First-principles data

Task: estimate the r²SCAN result for ZrTi2Rh2In3 (Amm2).
Answer: unscreened plasma energy of free electrons 2.75 eV, least unscreened plasma energy over polarisations 1.97 eV, lowest plasmon 13.50 eV, plasmonic quality −ε1/ε2 at 633 nm 0.06, sunlight absorbed by an opaque piece 41 % and daylight through a 10 nm film 21 %